Task: estimate the derived from a search for surface states (r2SCAN) result for MgGa2GeN4 (Pmn21).
Answer: surface-to-bulk band gap ratio (semilocal DFT) 89 %

Q: What does r²SCAN give for Rb2BaOsO6 (R-3)?
A: The net spin moment is 0.00 μB/atom.

Q: What does r2SCAN+rVV10 give for a (011)-oriented Y12Si5S28 surface (P1)?
A: The surface energy σ is 0.78 J/m2.

Q: What does r²SCAN give for La2Zn2O5 (Pnma)?
A: The formation enthalpy is -2.72 eV per atom.